DFT-r2SCAN gives interstitial O near the interface of amorphous HfO2 on amorphous Al2O3 (1.7 Å into the amorphous Al2O3 from interface 1, bonded to 2 Al + 1 Hf at charge +2, bonded to 3 Al at charge -2) (remark: one site in one model; shallow levels aren't counted; includes a wider rearrangement of the stack; the defect moves or rebonds away from this site; its depth differs with its charge) a stable charge with the Fermi level at the VBM of amorphous HfO2 of 2 e and a stable charge with the Fermi level at the CBM of amorphous HfO2 of -2 e.